DFT results

compound, space group, method, E_form [eV per atom]
1T-Se₂Ta, P3̄m1, RPA@r²SCAN, -0.9